Simulation summary

With r2SCAN + SOC + Boltzmann transport, we obtain for NiAs-type platinum monobismuthide (remark: the same calculation in r2SCAN missed its lab check) an electron mean free path λ along a at 295 K, from the ρλ product and the phonon-limited resistivity of 7.13 nm, an electron mean free path λ along c at 295 K, from the ρλ product and the phonon-limited resistivity of 6.78 nm, a current-weighted average electronic mean free path in the a direction at 295 K of 7.42 nm and a current-weighted electron mean free path along the c axis at 295 K of 7.63 nm.
Calculations on AlB2-type ScB2 (P6/mmm) with RPBE + Boltzmann transport (remark: the same calculation in r2SCAN missed its lab check) yield an electron mean free path λ along a at 295 K, from the ρλ product and the phonon-limited resistivity of 11.9 nm, an electron mean free path λ along c at 295 K, from the ρλ product and the phonon-limited resistivity of 12.6 nm, a current-weighted average electronic mean free path in the a direction at 295 K of 13.1 nm and a current-weighted electron mean free path along the c axis at 295 K of 14.0 nm.
Calculations on AuCu3-type YSn3 (Pm-3m, cubic) with PBEsol + Boltzmann transport (remark: the same calculation in r2SCAN missed its lab check; the phonons aren't converged; the mean free path is too short for Boltzmann transport to be reliable) yield a phonon-limited electron mean free path at 295 K, calculated as ρλ divided by the phonon-limited resistivity of 4.25 nm and a current-weighted electron mean free path at 295 K of 4.67 nm.
With PBEsol + Boltzmann transport, we obtain for half-Heusler MgPtSb (remark: the same calculation in r2SCAN missed its lab check) a phonon-limited electron mean free path at 295 K, calculated as ρλ divided by the phonon-limited resistivity of 9.70 nm and a current-weighted electron mean free path at 295 K of 10.4 nm.
With PBEsol + Boltzmann transport, we obtain for YNi2Ge2 (I4/mmm) (remark: the same calculation in r2SCAN missed its lab check) an electron mean free path λ along a at 295 K, from the ρλ product and the phonon-limited resistivity of 4.19 nm, an electron mean free path λ along c at 295 K, from the ρλ product and the phonon-limited resistivity of 5.88 nm, a current-weighted average electronic mean free path in the a direction at 295 K of 5.55 nm and a current-weighted electron mean free path along the c axis at 295 K of 6.70 nm.
Calculations on ZrNi2Si2 (I4/mmm) with RPBE + Boltzmann transport (remark: the same calculation in r2SCAN missed its lab check) yield an electron mean free path λ along a at 295 K, from the ρλ product and the phonon-limited resistivity of 7.00 nm, an electron mean free path λ along c at 295 K, from the ρλ product and the phonon-limited resistivity of 7.94 nm, a current-weighted average electronic mean free path in the a direction at 295 K of 7.92 nm and a current-weighted electron mean free path along the c axis at 295 K of 8.71 nm.
Calculations on CaCu5-type SrCu5 (P6/mmm) with r2SCAN + SOC + Boltzmann transport (remark: the same calculation in r2SCAN missed its lab check) yield an electron mean free path λ along a at 295 K, from the ρλ product and the phonon-limited resistivity of 10.4 nm, an electron mean free path λ along c at 295 K, from the ρλ product and the phonon-limited resistivity of 10.4 nm, a current-weighted average electronic mean free path in the a direction at 295 K of 12.8 nm and a current-weighted electron mean free path along the c axis at 295 K of 11.1 nm.
Calculations on β′-AgZn (Pm-3m) with r2SCAN + SOC + Boltzmann transport (remark: the same calculation in r2SCAN missed its lab check) yield a phonon-limited electron mean free path at 295 K, calculated as ρλ divided by the phonon-limited resistivity of 15.0 nm and a current-weighted electron mean free path at 295 K of 15.5 nm.